Computed values

Y2Ir3Rh (R-3m, #166) / LDA / density of states N(E) averaged over approximately E_F ± 0.4 eV 0.748 states/eV per atom
LiH2SeI (Pmma, #51), Cl_Se center, 1 out of 8 / LDA (remark: doubtful: it includes the strain energy of another functional's geometry) / substitution energy 0.98 eV
Ti8C3N5 (P-1, #2) / r2SCAN+rVV10 / density of states N(E) averaged over approximately E_F ± 0.4 eV 0.332 states/eV per atom
ScPt2Zn (I4/mmm, #139), V_Sc⁰ center, 32 atoms per supercell / r²SCAN / mean radial shift ⟨Δr⟩ of the defect's first neighbours (negative if inward) -0.072 Å / maximum displacement of a host atom from its unrelaxed position 0.166 Å